Crystal, Symmetry, Case, Theory, Work function [eV]
TaNb₂C₃ (tantalum niobium carbide), Immm, "(001) face, thickness t = 9.5 Å", PBEsol, 3.75
intermetallic HfWCo (110) surface, Fmmm, thickness t = 6.4 Å, PBEsol, 4.38